{"compound": "absorbed moisture (a single H2O, molecular or as two -OH groups) in amorphous indium-gallium-zinc oxide with a metal atom ratio of 2:1:2", "system": "at a site beside a void where it rests at charge 0 as two hydroxyls, with O bonded to In at 2.11 Å, In at 2.22 Å, and O bonded to Ga at 1.85 Å, In at 2.16 Å", "method": "HSE06", "remark": "a learned potential made the glass; not checked against measurements, and a related check on crystals missed; one site in one model", "reaction energy for dissociation of the molecule into two hydroxyls [eV]": -0.33}
{"compound": "absorbed moisture (a single H2O, molecular or as two -OH groups) in amorphous indium-gallium-zinc oxide with a metal atom ratio of 1:2:1", "system": "at a site beside a void where it rests at charge 0 as two hydroxyls, with O bonded to Ga at 1.94 Å, Zn at 2.23 Å, In at 2.29 Å, and O bonded to Ga at 2.10 Å, Ga at 2.13 Å, Zn at 2.44 Å", "method": "HISS", "remark": "a learned potential made the glass; not checked against measurements, and a related check on crystals missed; one site in one model", "reaction energy for dissociation of the molecule into two hydroxyls [eV]": 0.08}
{"compound": "absorbed moisture (a single H2O, molecular or as two -OH groups) in amorphous indium-gallium-zinc oxide with a metal atom ratio of 5:1:3", "system": "at a site beside a void where it rests at charge 0 as two hydroxyls, with O bonded to Zn at 2.06 Å, In at 2.23 Å, In at 2.24 Å, and O bonded to Zn at 2.08 Å, In at 2.15 Å, In at 2.51 Å", "method": "r2SCAN", "remark": "a learned potential made the glass; not checked against measurements, and a related check on crystals missed; one site in one model", "reaction energy for dissociation of the molecule into two hydroxyls [eV]": -0.31}
{"compound": "absorbed moisture (a single H2O, molecular or as two -OH groups) in amorphous indium-gallium-zinc oxide with a metal atom ratio of 5:1:6", "system": "at a site beside a void where it rests at charge 0 as two hydroxyls, with O bonded to In at 2.18 Å, In at 2.29 Å, In at 2.34 Å, and O bonded to Zn at 1.98 Å, In at 2.18 Å", "method": "r2SCAN", "remark": "a learned potential made the glass; not checked against measurements, and a related check on crystals missed; one site in one model; includes a lasting rearrangement of the glass", "reaction energy for dissociation of the molecule into two hydroxyls [eV]": -0.32}
{"compound": "absorbed moisture (a single H2O, molecular or as two -OH groups) in amorphous indium-gallium-zinc oxide with a metal atom ratio of 4:2:3", "system": "at a site beside a void where it rests at charge 0 as two hydroxyls, with O bonded to Zn at 1.93 Å, Ga at 1.96 Å, and O bonded to Ga at 1.92 Å, Zn at 1.97 Å, In at 2.44 Å", "method": "HSE06", "remark": "a learned potential made the glass; not checked against measurements, and a related check on crystals missed; one site in one model", "reaction energy for dissociation of the molecule into two hydroxyls [eV]": -0.84}
{"compound": "absorbed moisture (a single H2O, molecular or as two -OH groups) in amorphous indium-gallium-zinc oxide with a metal atom ratio of 1:1:2", "system": "at a site beside a void where it rests at charge 0 as two hydroxyls, with O bonded to Zn at 1.92 Å, Zn at 2.08 Å, In at 2.35 Å, and O bonded to Ga at 1.83 Å, Zn at 1.97 Å", "method": "HSE06 (relaxed in HSE06)", "remark": "a learned potential made the glass; not checked against measurements, and a related check on crystals missed; one site in one model", "reaction energy for dissociation of the molecule into two hydroxyls [eV]": -0.94}
{"compound": "one added water molecule (whole or as two hydroxyls) in amorphous In-Zn oxide (In:Zn = 1:5)", "system": "at a site beside a void where it rests at charge 0 as two hydroxyls, with O bonded to Zn at 1.94 Å, Zn at 1.98 Å, Zn at 2.30 Å, and O bonded to Zn at 1.97 Å, Zn at 2.16 Å, Zn at 2.22 Å", "method": "HSE06 (relaxed in HSE06)", "remark": "a learned potential made the glass; not checked against measurements, and a related check on crystals missed; one site in one model", "reaction energy for dissociation of the molecule into two hydroxyls [eV]": -1.09}
{"compound": "one added water molecule (whole or as two hydroxyls) in amorphous In-Ga oxide (In:Ga = 1:2)", "system": "at a site beside a void where it rests at charge 0 as two hydroxyls, with O bonded to Ga at 1.85 Å, Ga at 1.87 Å, and O bonded to In at 2.18 Å, In at 2.22 Å, Ga at 2.25 Å", "method": "HISS", "remark": "a learned potential made the glass; not checked against measurements, and a related check on crystals missed; one site in one model", "reaction energy for dissociation of the molecule into two hydroxyls [eV]": -0.38}
{"compound": "one added water molecule (whole or as two hydroxyls) in amorphous In-Ga oxide (In:Ga = 2:1)", "system": "at a site beside a void where it rests at charge 0 as a whole molecule, with O bonded to In at 2.39 Å", "method": "r2SCAN", "remark": "a learned potential made the glass; not checked against measurements, and a related check on crystals missed; one site in one model", "reaction energy for dissociation of the molecule into two hydroxyls [eV]": 0.03}
{"compound": "absorbed moisture (a single H2O, molecular or as two -OH groups) in amorphous indium-gallium-zinc oxide with a metal atom ratio of 1:1:4", "system": "at a site beside a void where it rests at charge 0 as two hydroxyls, with O bonded to Ga at 1.88 Å, Zn at 2.04 Å, Zn at 2.30 Å, and O bonded to Zn at 1.93 Å, Zn at 1.99 Å", "method": "DD-PBE0", "remark": "a learned potential made the glass; not checked against measurements, and a related check on crystals missed; one site in one model", "reaction energy for dissociation of the molecule into two hydroxyls [eV]": -0.18}
{"compound": "absorbed moisture (a single H2O, molecular or as two -OH groups) in amorphous indium-gallium-zinc oxide with a metal atom ratio of 4:1:1", "system": "at a site beside a void where it rests at charge 0 as two hydroxyls, with O bonded to Zn at 2.08 Å, In at 2.26 Å, In at 2.26 Å, and O bonded to In at 2.09 Å, In at 2.17 Å", "method": "r2SCAN", "remark": "a learned potential made the glass; not checked against measurements, and a related check on crystals missed; one site in one model", "reaction energy for dissociation of the molecule into two hydroxyls [eV]": -0.41}
{"compound": "one added water molecule (whole or as two hydroxyls) in amorphous In-Zn oxide (In:Zn = 1:1)", "system": "at a site beside a void where it rests at charge 0 as two hydroxyls, with O bonded to Zn at 1.99 Å, Zn at 2.10 Å, In at 2.30 Å, and O bonded to In at 2.15 Å, In at 2.23 Å", "method": "r2SCAN", "remark": "a learned potential made the glass; not checked against measurements, and a related check on crystals missed; one site in one model", "reaction energy for dissociation of the molecule into two hydroxyls [eV]": -0.49}
{"compound": "absorbed moisture (a single H2O, molecular or as two -OH groups) in amorphous indium-gallium-zinc oxide with a metal atom ratio of 1:3:2", "system": "at a site beside a void where it rests at charge 0 as two hydroxyls, with O bonded to Zn at 2.03 Å, Zn at 2.07 Å, In at 2.17 Å, and O bonded to Zn at 1.98 Å, Ga at 2.03 Å", "method": "HSE06 (relaxed in HSE06)", "remark": "a learned potential made the glass; not checked against measurements, and a related check on crystals missed; one site in one model; includes a lasting rearrangement of the glass", "reaction energy for dissociation of the molecule into two hydroxyls [eV]": -0.33}
{"compound": "single H2O inserted as an intact molecule or an OH pair into a low-density (4.75 g/cm³) a-InGaZnO4 model", "system": "at a site beside a void where it rests at charge 0 as two hydroxyls, with O bonded to Ga at 1.89 Å, Ga at 2.19 Å, and O bonded to Zn at 1.88 Å, In at 2.20 Å", "method": "HSE06 (relaxed in HSE06)", "remark": "a learned potential made the glass; not checked against measurements, and a related check on crystals missed; one site in one model; includes a lasting rearrangement of the glass", "reaction energy for dissociation of the molecule into two hydroxyls [eV]": -0.29}
{"compound": "absorbed moisture (a single H2O, molecular or as two -OH groups) in amorphous indium-gallium-zinc oxide with a metal atom ratio of 3:1:2", "system": "averaged over sites neighbouring voids", "method": "HSE06", "remark": "a learned potential made the glass; not checked against measurements, and a related check on crystals missed", "reaction energy for dissociation of the molecule into two hydroxyls [eV]": -0.67}
{"compound": "one added water molecule (whole or as two hydroxyls) in amorphous In-Ga oxide (In:Ga = 3:1)", "system": "mean over sites beside voids", "method": "r2SCAN", "remark": "a learned potential made the glass; not checked against measurements, and a related check on crystals missed", "reaction energy for dissociation of the molecule into two hydroxyls [eV]": -0.64}